Q: What does r2SCAN give for intermetallic Zr2Fe (I4/mcm)?
A: The net magnetization is 0.52 μ_B/atom.

Q: What does r2SCAN+U give for MnCrOF2 (Ibca)?
A: The largest atomic magnetic moment is 4.21 Bohr magnetons, the Js is 0.00 T and the E(lowest non-FM order) − E(FM) is -32 meV per magnetic atom.

Task: estimate the r2SCAN result for titanium vanadium silicide (TiVSi4) (F222).
Answer: shear modulus μ 135 GPa and E 318 GPa

Q: What does r2SCAN give for intermetallic ThZr2Fe9 (R-3m)?
A: The bulk modulus is 137 GPa.